Simulation summary

PBE+D3(BJ) predicts that the InLiTe₂(112̄0) surface (P3m1) (6.8 Å thick film) has a valence band maximum below the vacuum level of 5.41 eV.

PBE gives F_O in Hf₃O (R3̄c) (substituted fraction x = 1/8) a ΔE_sub of 2.21 eV.